Computed values

Crystal  System  Theory  Remark  C<sub>44</sub> [GPa]  C<sub>55</sub> [GPa]  C<sub>66</sub> [GPa]
polar orthorhombic (Pca21) Hf0.5Zr0.5O2 with Pr on 12.5% of the cation sites and compensating vacancies on 3.12% of the O sites  stress-free, one quasi-random Hf14Zr14Pr4O62 cell, single domain, axis 1 the long one and 3 along the polarization as counted from fluorite  r2SCAN+rVV10  not checked against measurements  75  60  96
polar orthorhombic (Pca21) Hf<sub>0.25</sub>Zr<sub>0.75</sub>O<sub>2</sub> with Sc on 12.5% of the cation sites and compensating vacancies on 3.12% of the O sites  stress-free, one quasi-random Zr21Hf7Sc4O62 cell, single domain, axis 1 the long one and 3 along the polarization as counted from fluorite  r2SCAN+rVV10  not checked against measurements  64  56  86
polar orthorhombic (Pca21) Hf0.5Zr0.5O2 with Sr on 3.12% of the cation sites, compensating vacancies on 1.56% of the O sites and uncompensated vacancies on 1.56% of the O sites  stress-free, one quasi-random Zr16Hf15SrO62 cell, single domain, axis 1 the long one and 3 along the polarization as counted from fluorite  r2SCAN+rVV10  not checked against measurements  85  81  118
polar orthorhombic (Pca21) HfO<sub>2</sub> with Gd on 12.5% of the cation sites and compensating vacancies on 3.12% of the O sites  (111) film at 0% biaxial strain, one quasi-random Hf28Gd4O62 cell, single domain, axis 1 the long one and 3 along the polarization as counted from fluorite  r2SCAN+rVV10  not checked against measurements  80  59  105
polar orthorhombic (Pca21) Hf0.5Zr0.5O2 with C on 3.12% of the anion sites and compensating vacancies on 3.12% of the O sites  stress-free, one quasi-random Hf16Zr16C2O60 cell, single domain, axis 1 the long one and 3 along the polarization as counted from fluorite  r2SCAN meta-GGA  not checked against measurements  77  74  106
polar orthorhombic (Pca21) HfO2 with Y on 12.5% of the cation sites and compensating vacancies on 3.12% of the O sites  (111) film at -2% biaxial strain, one quasi-random Hf28Y4O62 cell, single domain, axis 1 the long one and 3 along the polarization as counted from fluorite  r2SCAN+rVV10  not checked against measurements  83  77  111